DFT results

At the PET-OMat-S (machine-learned potential) level, the Co-Ni compound Co2Ni5 in No. 71 shows a bulk modulus of 191 GPa.